Relaxed structures from a DFT study of these cases:
- W on Ga's site with added H near the interface of amorphous SiO2 on β-Ga2O3(-201)
- W on Ga's site near the interface of amorphous SiO2 on β-Ga2O3(-201)

They can include metastable forms and reference structures, such as a clean host or a free molecule. Learned potentials proposed many of the starting structures, and made any amorphous part.

A periodic cell (Ga59HO156Si33W, charge +2), relaxed in r2SCAN:
250
Lattice="10.5862 0 0 0.3246 10.5813 0 0 0 27.0751" pbc="T T T"
Ga 4.107 6.831 0.301
Ga 8.005 0.595 0.367
Ga 10.272 2.892 0.636
Ga 1.768 4.763 0.688
O 9.788 1.112 0.851
O 3.519 5.168 0.865
O 5.829 7.172 0.906
O 8.064 9.397 0.899
O 1.428 3.036 1.145
O 8.983 6.542 1.067
O 2.075 0.329 1.23
Ga 6.388 8.839 1.292
O 10.777 8.88 1.275
O 6.957 1.638 1.419
O 3.047 7.994 1.396
O 4.122 2.387 1.485
O 6.306 4.484 1.471
O 5.149 10.11 1.526
O 9.088 3.854 1.597
O 0.854 5.96 1.724
Ga 4.566 4.095 2.218
Ga 0.159 0.082 2.277
Ga 5.327 1.215 2.327
Ga 7.451 3.237 2.3
Ga 6.593 6.112 2.336
Ga 9.046 8.454 2.267
Ga 2.481 2.098 2.41
Ga 1.486 7.549 2.426
Ga 3.53 9.61 2.403
Ga 9.704 5.458 2.539
O 7.208 8.001 2.978
O 0.796 1.518 3.339
O 1.713 9.315 3.336
O 9.535 10.049 3.274
O 2.991 3.676 3.43
O 5.092 5.682 3.408
O 10.053 7.287 3.429
O 3.491 0.743 3.456
O 5.793 2.878 3.458
O 7.968 5.322 3.464
O 6.359 0.119 3.659
O 8.523 2.288 3.685
O 4.526 8.557 3.699
O 10.704 4.395 3.781
O 2.311 6.56 3.829
Ga 8.04 0.602 4.161
Ga 10.229 2.683 4.195
Ga 1.843 4.83 4.221
Ga 6.197 9.049 4.233
Ga 4.049 6.881 4.258
Ga 1.55 9.42 5.211
Ga 3.41 0.94 5.282
Ga 5.605 3.078 5.253
Ga 7.795 5.206 5.291
Ga 9.958 7.312 5.28
O 5.08 1.419 5.889
O 7.278 3.555 5.906
O 9.458 5.669 5.949
O 1.027 7.79 5.909
O 3.208 9.854 5.872
O 0.059 0.02 6.032
O 6.609 6.396 6.049
O 8.761 8.497 6.027
O 7.893 0.697 6.058
O 2.258 2.137 6.091
O 10.083 2.812 6.087
O 4.46 4.258 6.09
O 1.675 4.933 6.109
O 3.876 7.042 6.12
O 6.038 9.155 6.076
Ga 9.412 10.033 7.038
Ga 6.111 0.348 7.072
Ga 0.685 1.559 7.063
Ga 8.31 2.452 7.079
Ga 2.895 3.682 7.075
Ga 10.511 4.552 7.11
Ga 5.079 5.779 7.088
Ga 2.092 6.676 7.08
Ga 7.231 7.908 7.07
Ga 4.249 8.798 7.087
O 9.496 1.209 8.104
O 1.103 3.317 8.144
O 3.281 5.429 8.103
O 5.492 7.555 8.1
O 7.63 9.654 8.079
O 4.87 10.343 8.109
O 6.777 1.848 8.165
O 8.965 3.956 8.211
O 0.552 6.078 8.203
O 2.718 8.192 8.151
O 1.673 0.496 8.329
O 10.397 8.954 8.343
O 3.911 2.653 8.367
O 6.11 4.734 8.384
O 8.221 6.849 8.38
Ga 1.527 9.388 8.847
Ga 3.369 0.97 8.852
Ga 5.61 3.046 8.927
Ga 9.927 7.267 8.868
Ga 7.797 5.154 8.95
Ga 9.318 1.403 9.943
Ga 3.084 5.56 9.926
Ga 5.282 7.627 9.909
Ga 7.478 9.876 9.888
Ga 0.932 3.439 9.986
O 4.786 5.956 10.449
O 7.033 8.12 10.524
O 9.162 10.285 10.463
O 0.403 1.801 10.598
O 2.594 3.923 10.6
O 5.961 0.386 10.696
O 3.16 1.156 10.701
O 4.235 8.874 10.696
O 1.373 9.46 10.728
O 5.51 3.198 10.825
O 2.024 6.816 10.787
O 9.721 7.287 10.793
O 8.158 2.487 10.932
O 10.36 4.581 10.94
O 7.671 5.327 10.883
Ga 10.286 9.277 11.633
Ga 5.722 4.868 11.738
Ga 0.515 6.174 11.692
Ga 4.694 10.481 11.668
Ga 2.721 8.391 11.761
Ga 1.485 0.762 11.85
Ga 6.527 1.806 11.888
Ga 3.586 2.852 11.878
Ga 8.787 3.982 11.892
W 7.901 7.228 11.986
O 6.173 6.611 12.418
O 8.649 8.751 12.491
O 10.438 0.188 12.707
O 4.744 1.566 12.726
O 3.031 10.098 12.675
O 4.211 4.449 12.82
O 2.016 2.311 12.931
O 0.64 7.892 12.864
O 1.448 5.178 13
O 9.027 5.909 13
O 3.662 7.372 13.075
O 7.426 0.84 13.173
O 6.98 3.848 13.156
O 5.71 9.5 13.157
O 9.701 2.993 13.292
H 6.573 9.944 13.342
Ga 9.132 1.204 13.452
Ga 3.125 5.719 13.597
Ga 0.85 3.537 13.677
Ga 5.403 7.779 13.774
O 7.442 7.479 14.092
Ga 3.806 0.682 14.435
Si 0.56 7.912 14.503
Si 8.543 6.399 14.559
Si 6.977 3.854 14.818
O 0.884 9.41 14.977
O 1.666 6.877 15.053
O 9.787 7.241 15.145
O 7.939 5.109 15.295
O 7.577 2.482 15.442
O 0.738 4.211 15.384
O 4.936 7.24 15.414
O 9.3 0.538 15.467
O 5.497 4.015 15.481
O 3.162 5.199 15.625
Si 1.512 5.496 15.935
Si 0.499 10.504 16.099
O 1.173 1.185 16.287
Si 8.073 1.267 16.373
O 3.207 2.862 16.411
Si 4.185 4.142 16.413
Si 4.903 8.018 16.799
O 3.936 9.344 16.83
O 6.891 0.306 16.888
O 6.44 8.455 17.14
Si 2.143 2.038 17.319
O 0.952 5.908 17.358
O 0.397 9.655 17.443
O 8.925 1.738 17.641
O 4.491 4.583 17.933
O 4.261 7.132 17.998
Si 6.786 9.764 18.026
O 3.105 1.075 18.152
O 8.062 4.116 18.175
Si 3.826 10.113 18.277
O 1.315 2.952 18.355
Si 10.752 6.27 18.74
O 9.132 6.4 18.659
Si 8.448 2.702 18.849
Si 4.873 5.904 18.845
O 6.473 6.121 18.82
O 5.378 10.09 18.817
Si 0.955 9.249 18.93
O 8.023 9.51 19.033
Si 7.897 5.442 19.103
O 2.548 9.493 19.077
O 0.729 7.686 19.218
O 7.095 2.116 19.521
O 0.534 5.071 19.738
O 9.718 2.815 19.83
Si 0.617 3.457 19.752
O 10.547 10.116 19.872
O 4.282 5.897 20.339
Si 9.005 9.78 20.312
O 7.916 4.958 20.638
Si 6.926 1.532 21.043
O 1.391 3.068 21.082
O 8.076 0.418 21.15
O 5.461 0.885 21.24
O 9.121 8.519 21.316
O 3.303 10.278 21.715
O 7.313 2.727 22.048
Si 7.297 4.345 22.019
Si 4.385 5.593 21.957
O 5.736 4.728 22.146
Si 4.128 0.809 22.16
O 3.533 2.291 22.189
Si 2.335 3.337 22.368
O 3.029 4.796 22.359
O 0.895 8.774 22.545
Si 9.838 8.629 22.782
Si 2.167 9.772 22.828
O 4.516 6.885 22.924
O 8.264 4.901 23.174
O 1.193 0.58 23.31
O 9.284 9.981 23.5
O 9.332 7.319 23.586
O 4.581 0.487 23.675
O 1.462 3.095 23.735
O 3.077 9.188 24.025
Si 8.266 6.204 24.135
O 6.731 6.635 24.245
Si 0.911 1.717 24.4
Si 5.221 7.175 24.392
O 9.915 1.597 24.734
O 5.529 8.751 24.698
Si 4.415 9.892 24.652
Si 8.996 0.232 24.886
O 8.704 5.785 25.618
O 4.277 6.647 25.58
O 7.673 0.706 25.654
O 1.644 1.426 25.833
O 9.938 9.7 25.917
O 4.082 10.495 26.121
O 0.238 7.219 26.315
O 1.818 9.361 26.34
Si 2.257 0.169 26.667
O 10.714 4.63 26.719
Si 0.381 8.772 26.693
Si 9.784 6.035 26.764

A periodic cell (Ga59HO156Si33W, charge +4), relaxed in r2SCAN:
250
Lattice="10.5862 0 0 0.3246 10.5813 0 0 0 27.0751" pbc="T T T"
Ga 8.021 0.558 0.345
Ga 4.118 6.772 0.271
Ga 10.293 2.857 0.584
Ga 1.783 4.728 0.659
O 9.794 1.084 0.848
O 3.528 5.13 0.892
O 5.834 7.122 0.892
O 8.082 9.359 0.881
O 9.015 6.519 1.059
O 2.079 0.325 1.222
O 1.422 3.025 1.178
Ga 6.401 8.794 1.199
O 10.795 8.859 1.255
O 6.988 1.589 1.43
O 3.059 7.95 1.369
O 4.138 2.353 1.475
O 6.326 4.45 1.467
O 5.169 10.064 1.49
O 9.123 3.806 1.594
O 0.878 5.908 1.729
Ga 0.169 0.05 2.25
Ga 4.585 4.055 2.205
Ga 9.062 8.402 2.231
Ga 5.342 1.173 2.29
Ga 7.476 3.202 2.274
Ga 6.609 6.082 2.323
Ga 3.539 9.572 2.345
Ga 2.495 2.059 2.394
Ga 1.497 7.513 2.39
Ga 9.733 5.409 2.51
O 7.221 7.956 2.952
O 0.818 1.462 3.349
O 1.729 9.267 3.317
O 9.547 10.005 3.261
O 3.513 0.695 3.43
O 5.817 2.842 3.446
O 5.122 5.64 3.421
O 10.072 7.246 3.416
O 3.022 3.618 3.451
O 7.997 5.285 3.453
O 6.35 0.1 3.665
O 8.528 2.275 3.708
O 4.511 8.533 3.687
O 10.706 4.373 3.819
O 2.303 6.53 3.831
Ga 8.048 0.57 4.102
Ga 10.253 2.64 4.163
Ga 1.865 4.786 4.192
Ga 4.048 6.847 4.206
Ga 6.2 9.009 4.163
Ga 3.433 0.891 5.242
Ga 5.636 3.027 5.228
Ga 9.994 7.24 5.25
Ga 1.575 9.351 5.175
Ga 7.836 5.133 5.259
O 5.087 1.386 5.902
O 1.044 7.738 5.937
O 3.214 9.82 5.878
O 7.915 0.651 6.036
O 7.293 3.511 5.952
O 9.472 5.622 5.995
O 8.799 8.424 6.028
O 6.048 9.101 6.032
O 0.429 10.535 6.036
O 2.299 2.07 6.101
O 10.126 2.739 6.084
O 4.494 4.182 6.108
O 1.724 4.868 6.114
O 6.659 6.312 6.072
O 3.885 6.982 6.093
Ga 6.127 0.296 7.014
Ga 0.743 1.475 7.05
Ga 8.356 2.358 7.042
Ga 5.091 5.727 7.038
Ga 7.242 7.869 7.013
Ga 4.269 8.755 7.025
Ga 9.444 9.976 6.984
Ga 2.944 3.594 7.073
Ga 10.577 4.46 7.06
Ga 2.139 6.607 7.062
O 5.485 7.496 8.049
O 7.64 9.604 8.024
O 9.525 1.13 8.104
O 1.152 3.238 8.143
O 3.338 5.366 8.125
O 4.924 10.271 8.143
O 6.816 1.76 8.222
O 9.023 3.851 8.209
O 0.6 5.987 8.213
O 2.772 8.127 8.173
O 10.414 8.919 8.327
O 1.717 0.441 8.378
O 3.932 2.583 8.43
O 6.097 4.706 8.404
O 8.231 6.822 8.395
Ga 7.824 5.08 8.72
Ga 9.976 7.215 8.73
Ga 1.552 9.325 8.834
Ga 3.42 0.884 8.938
Ga 5.641 2.998 8.929
Ga 5.062 7.674 9.787
Ga 7.374 9.972 9.768
Ga 9.329 1.279 9.932
Ga 3.187 5.45 9.94
Ga 0.987 3.309 9.966
O 6.909 8.103 10.329
O 9.079 10.189 10.451
O 0.378 1.724 10.628
O 4.838 6 10.569
O 2.587 3.884 10.672
O 2.084 6.759 10.733
O 4.179 8.926 10.697
O 1.274 9.332 10.712
O 5.934 0.309 10.82
O 3.133 1.141 10.793
O 5.609 3.254 10.826
O 7.8 5.287 10.833
O 9.728 7.182 10.755
O 10.351 4.46 10.923
O 8.16 2.301 11.051
Ga 0.617 6.017 11.5
W 7.833 7.089 11.503
Ga 10.218 9.226 11.641
Ga 2.688 8.385 11.703
Ga 8.798 3.833 11.845
Ga 1.447 0.726 11.931
Ga 6.447 1.795 11.869
Ga 5.65 4.834 11.879
Ga 4.594 10.512 11.922
Ga 3.52 2.79 12.028
O 8.426 8.64 12.383
O 6.407 6.656 12.578
O 10.34 0.152 12.693
O 2.892 9.999 12.687
O 4.803 1.615 12.764
O 4.136 4.44 12.889
O 0.393 7.864 12.943
O 1.912 2.31 12.964
O 1.358 5.19 13.003
O 3.589 7.285 13.016
H 9.766 6.8 13.11
O 7 3.939 13.161
O 8.921 6.261 13.186
O 5.602 9.436 13.176
O 7.489 0.756 13.331
O 9.668 3.025 13.34
Ga 9.228 1.252 13.586
Ga 7.333 9.62 13.627
Ga 3.021 5.698 13.679
Ga 0.826 3.556 13.756
Ga 5.152 7.825 13.846
Si 0.5 8.009 14.59
O 7.277 8.031 14.624
Si 8.317 6.8 14.75
Si 6.948 4.009 14.851
O 0.887 9.508 14.985
O 1.563 6.9 15.062
O 7.716 5.41 15.282
O 9.689 7.473 15.279
O 0.664 4.259 15.427
O 9.312 0.643 15.486
O 7.633 2.653 15.451
O 5.453 4.096 15.464
O 4.764 7.276 15.484
O 3.076 5.227 15.632
Si 1.433 5.541 15.997
Si 0.211 0.002 16.146
O 1.175 1.276 16.3
Si 8.075 1.409 16.408
O 3.224 2.883 16.389
Si 4.151 4.191 16.421
O 6.905 0.383 16.822
Si 4.816 8.108 16.856
O 3.877 9.451 16.856
O 6.363 8.549 17.137
Si 2.144 2.129 17.338
O 0.883 5.987 17.399
O 0.41 9.714 17.462
O 8.944 1.831 17.664
O 4.443 4.675 17.922
Si 6.762 9.857 18.006
O 4.214 7.227 18.072
O 3.067 1.177 18.216
O 8.09 4.198 18.187
O 1.315 3.087 18.333
Si 3.801 10.219 18.313
O 9.107 6.486 18.728
O 6.445 6.175 18.796
Si 10.724 6.351 18.817
O 5.371 10.216 18.799
Si 8.473 2.794 18.891
Si 4.844 5.971 18.875
Si 0.944 9.33 18.978
O 8.014 9.586 18.982
Si 7.868 5.512 19.131
O 2.534 9.583 19.118
O 0.725 7.767 19.256
O 7.114 2.186 19.517
Si 0.651 3.535 19.776
O 0.539 5.15 19.795
O 9.751 2.888 19.858
O 10.504 10.204 19.874
Si 8.962 9.829 20.303
O 4.277 5.919 20.371
O 7.853 4.997 20.649
Si 6.881 1.592 21.034
O 1.478 3.097 21.058
O 7.974 0.425 21.151
O 5.377 1.033 21.175
O 9.11 8.551 21.279
O 3.264 10.366 21.717
Si 7.267 4.374 22.044
Si 4.367 5.624 21.996
O 7.305 2.759 22.052
Si 4.12 0.853 22.185
O 5.707 4.745 22.194
O 3.506 2.313 22.411
Si 2.315 3.378 22.423
O 3.006 4.838 22.401
O 0.888 8.822 22.511
Si 9.835 8.653 22.746
Si 2.151 9.82 22.83
O 4.519 6.927 22.946
O 8.255 4.928 23.177
O 1.165 0.602 23.366
O 9.264 9.994 23.471
O 4.708 0.374 23.608
O 9.351 7.337 23.553
O 1.351 3.15 23.734
O 3.08 9.216 24.003
Si 8.276 6.241 24.12
O 6.753 6.706 24.239
Si 0.837 1.765 24.41
Si 5.219 7.163 24.426
O 9.842 1.615 24.738
Si 4.415 9.903 24.652
Si 8.964 0.22 24.865
O 5.453 8.716 24.888
O 8.722 5.814 25.602
O 4.288 6.516 25.569
O 7.636 0.653 25.651
O 1.54 1.496 25.876
O 9.941 9.688 25.888
O 3.717 0.054 26.057
O 0.281 7.208 26.313
O 1.828 9.393 26.325
Si 2.226 0.226 26.639
O 0.141 4.61 26.7
Si 9.811 6.03 26.738
Si 0.398 8.772 26.661

A periodic cell (Ga59HO156Si33W, charge +4), relaxed in r2SCAN:
250
Lattice="10.5862 0 0 0.3246 10.5813 0 0 0 27.0751" pbc="T T T"
Ga 8.007 0.595 0.334
Ga 4.099 6.797 0.266
Ga 10.279 2.888 0.59
Ga 1.769 4.757 0.666
O 9.78 1.116 0.845
O 3.512 5.16 0.903
O 5.815 7.153 0.886
O 8.066 9.396 0.877
O 8.998 6.549 1.062
O 2.068 0.352 1.216
O 1.409 3.052 1.183
Ga 6.383 8.827 1.166
O 10.775 8.888 1.256
O 6.974 1.633 1.416
O 3.038 7.98 1.36
O 4.124 2.389 1.476
O 6.314 4.49 1.471
O 5.157 10.095 1.496
O 9.113 3.837 1.606
O 0.863 5.935 1.739
Ga 0.149 0.08 2.25
Ga 4.574 4.091 2.211
Ga 9.04 8.437 2.233
Ga 5.332 1.213 2.28
Ga 7.462 3.238 2.276
Ga 6.593 6.122 2.327
Ga 3.513 9.607 2.333
Ga 2.483 2.089 2.397
Ga 1.483 7.544 2.391
Ga 9.717 5.444 2.516
O 7.196 7.996 2.947
O 0.8 1.494 3.348
O 1.705 9.302 3.314
O 9.526 10.038 3.261
O 3.494 0.729 3.433
O 5.803 2.887 3.448
O 5.108 5.678 3.426
O 10.052 7.278 3.42
O 3.008 3.649 3.456
O 7.983 5.325 3.46
O 6.336 0.158 3.653
O 8.512 2.307 3.714
O 4.471 8.567 3.675
O 10.685 4.412 3.838
O 2.289 6.561 3.835
Ga 8.035 0.602 4.113
Ga 6.152 9.074 4.114
Ga 10.238 2.673 4.164
Ga 1.851 4.817 4.193
Ga 4.032 6.88 4.215
Ga 3.41 0.934 5.248
Ga 5.617 3.071 5.232
Ga 1.554 9.392 5.174
Ga 7.827 5.164 5.264
Ga 9.985 7.268 5.254
O 5.068 1.429 5.9
O 1.032 7.772 5.931
O 3.192 9.86 5.878
O 7.892 0.676 6.045
O 7.281 3.547 5.954
O 9.444 5.669 6.033
O 8.782 8.467 6.006
O 5.996 9.173 5.992
O 0.407 10.571 6.044
O 2.278 2.118 6.107
O 10.107 2.774 6.088
O 4.484 4.227 6.125
O 1.711 4.903 6.114
O 6.645 6.353 6.065
O 3.882 7.025 6.102
Ga 7.176 7.966 6.871
Ga 6.1 0.355 7.042
Ga 8.34 2.385 7.041
Ga 4.234 8.801 7.049
Ga 9.426 10.009 6.998
Ga 0.724 1.519 7.061
Ga 2.927 3.639 7.092
Ga 10.572 4.487 7.061
Ga 5.079 5.771 7.06
Ga 2.132 6.641 7.055
O 7.609 9.601 8.028
O 9.502 1.156 8.11
O 3.319 5.408 8.138
O 5.502 7.535 8.06
O 4.896 10.315 8.132
O 6.797 1.815 8.205
O 1.126 3.284 8.175
O 9.03 3.875 8.219
O 0.595 6.004 8.2
O 2.743 8.164 8.161
O 10.406 8.935 8.317
O 1.704 0.49 8.367
O 3.917 2.619 8.428
O 6.102 4.744 8.406
O 8.244 6.845 8.413
Ga 7.821 5.02 8.826
Ga 10.08 7.243 8.846
Ga 1.544 9.38 8.818
Ga 3.402 0.926 8.944
Ga 5.616 3.035 8.93
H 7.732 7.346 9.108
Ga 5.138 7.649 9.841
Ga 7.386 9.89 9.817
Ga 9.32 1.303 9.948
Ga 0.937 3.384 10.019
Ga 3.107 5.487 9.962
O 7.004 8.016 10.327
O 9.088 10.2 10.437
O 0.366 1.764 10.638
O 4.796 5.975 10.556
O 2.585 3.88 10.677
O 9.733 7.261 10.737
O 4.203 8.891 10.717
O 1.295 9.391 10.685
O 5.943 0.289 10.814
O 3.134 1.132 10.793
O 5.63 3.258 10.818
O 7.802 5.345 10.768
O 1.996 6.759 10.761
O 10.321 4.528 11.035
O 8.166 2.327 11.078
Ga 10.225 9.203 11.6
Ga 0.543 6.125 11.729
W 7.886 6.999 11.726
Ga 2.667 8.368 11.702
Ga 1.447 0.7 11.909
Ga 6.458 1.78 11.866
Ga 5.594 4.825 11.87
Ga 4.608 10.49 11.921
Ga 3.5 2.772 12.039
Ga 8.805 3.826 11.964
O 8.466 8.647 12.4
O 6.302 6.631 12.569
O 10.35 0.117 12.675
O 4.812 1.605 12.748
O 2.909 9.983 12.678
O 4.137 4.404 12.922
O 0.551 7.854 12.863
O 1.918 2.264 12.977
O 3.572 7.256 13.005
O 1.401 5.124 13.052
O 8.851 6.138 13.12
O 7.029 3.909 13.158
O 5.627 9.424 13.2
O 7.502 0.718 13.341
O 9.695 2.968 13.406
Ga 9.246 1.194 13.599
Ga 3.039 5.678 13.723
Ga 7.357 9.582 13.68
Ga 0.853 3.505 13.805
Ga 5.117 7.818 13.827
Si 0.55 7.938 14.515
O 7.338 7.946 14.598
Si 8.389 6.708 14.683
Si 6.982 3.966 14.859
O 1.618 6.851 15.044
O 0.893 9.441 14.956
O 9.756 7.382 15.195
O 7.78 5.344 15.29
O 9.33 0.579 15.494
O 7.65 2.598 15.453
O 5.487 4.061 15.473
O 0.7 4.213 15.476
O 4.775 7.247 15.464
O 3.11 5.189 15.674
Si 1.464 5.511 16.015
Si 0.563 10.51 16.128
O 1.196 1.214 16.28
Si 8.096 1.357 16.408
O 3.257 2.827 16.384
Si 4.184 4.137 16.434
O 6.918 0.335 16.811
Si 4.827 8.064 16.844
O 3.885 9.405 16.857
O 6.372 8.509 17.124
Si 2.159 2.078 17.319
O 0.904 6 17.399
O 0.453 9.648 17.451
O 8.951 1.786 17.67
O 4.479 4.61 17.94
O 4.229 7.167 18.049
Si 6.773 9.813 17.997
O 3.07 1.129 18.213
O 8.123 4.172 18.185
O 1.328 3.043 18.309
Si 3.813 10.174 18.312
O 9.126 6.464 18.736
O 6.466 6.142 18.796
Si 10.742 6.326 18.822
O 5.385 10.175 18.795
Si 8.49 2.763 18.888
Si 4.866 5.927 18.87
Si 0.966 9.289 18.979
O 8.025 9.55 18.974
Si 7.891 5.483 19.13
O 2.557 9.534 19.13
O 0.74 7.733 19.293
O 7.12 2.179 19.517
Si 0.671 3.493 19.755
O 0.559 5.107 19.777
O 9.77 2.848 19.854
O 10.516 10.177 19.854
Si 8.975 9.809 20.289
O 4.294 5.901 20.365
O 7.873 4.969 20.65
Si 6.891 1.577 21.029
O 1.509 3.061 21.034
O 7.99 0.413 21.131
O 5.387 1.014 21.177
O 9.115 8.541 21.279
O 3.267 10.356 21.722
Si 7.277 4.356 22.045
Si 4.376 5.61 21.99
O 7.312 2.74 22.056
Si 4.129 0.838 22.186
O 5.717 4.734 22.194
O 3.519 2.298 22.425
Si 2.326 3.361 22.407
O 3.014 4.822 22.386
O 0.884 8.819 22.519
Si 9.83 8.65 22.748
Si 2.151 9.813 22.833
O 4.515 6.913 22.945
O 8.254 4.92 23.184
O 1.168 0.595 23.373
O 9.254 9.993 23.469
O 4.718 0.352 23.608
O 9.342 7.336 23.557
O 1.346 3.148 23.709
O 3.077 9.205 24.007
Si 8.267 6.239 24.119
O 6.743 6.701 24.236
Si 0.833 1.77 24.399
Si 5.208 7.153 24.427
O 9.837 1.622 24.722
Si 4.41 9.895 24.657
Si 8.953 0.234 24.855
O 5.441 8.703 24.909
O 7.625 0.678 25.639
O 8.707 5.825 25.608
O 4.273 6.507 25.569
O 1.534 1.519 25.87
O 9.92 9.708 25.892
O 3.706 0.06 26.054
O 0.265 7.231 26.318
O 1.808 9.418 26.322
Si 2.214 0.247 26.633
O 10.715 4.636 26.708
Si 9.794 6.054 26.742
Si 0.38 8.797 26.663
